Simulation summary

formula	space group	functional	mixing energy relative to NaGaGeS4 and NaGaGeSe4 in the I-4 structure [meV/atom]
NaGaGeSe3S	P1	B3LYP	1.246